{"compound": "Cu2NiO4", "space_group": "Imma", "method": "DFT (PBE)", "a [angstrom]": 5.661, "lattice constant b [angstrom]": 5.725, "c-axis lattice parameter [angstrom]": 8.784, "theoretical density [g/cm3]": 5.827, "mean nearest-neighbor separation [angstrom]": 1.930, "minimum first-shell distance around O [angstrom]": 1.919}